First-principles data

Crystal & Space group & Case & Functional & Calculated E$_{g}$ [eV] \\
\hline
W1 Zn2 Zr5 & I4/mmm & (110) biaxial strain, ε = -2% & HSE03+SOC & 0.00 \\